PBEsol run on Pb2La4Ca2ON (space group No. 139) finished: bulk modulus B0 = 68 GPa
PBEsol run on AgZrHf2N (space group No. 123) finished: bulk modulus B0 = 168 GPa
HSE06 run on SnAuSb (space group No. 216) finished: bulk modulus B0 = 73 GPa
HSE06 run on Y6InBiO2 (space group Fm-3m) finished: bulk modulus B0 = 84 GPa
PBEsol run on calcium dihydride (CaH2) (space group No. 225) finished: bulk modulus B0 = 46 GPa
PBEsol run on AlZrHf2C4 (space group No. 47) finished: bulk modulus B0 = 227 GPa
MACE-MPA-0 (machine-learned potential) run on Nb3Mn2Fe (space group P4/mmm) finished: bulk modulus B0 = 210 GPa
PBEsol run on AgRh2Ca2 (space group No. 71) finished: bulk modulus B0 = 84 GPa
PBEsol run on BaCaLa2Ir (space group P4/mmm) finished: bulk modulus B0 = 39 GPa
PBEsol run on MgCuAgSiSe4 (space group No. 82) finished: bulk modulus B0 = 62 GPa
PBEsol run on CuPt2Ni (space group No. 47) finished: bulk modulus B0 = 240 GPa
PET-OMAD-S (machine-learned potential) run on ordered AgAl0.5Ga0.5S0.5Se1.5 (space group No. 1) finished: bulk modulus B0 = 53 GPa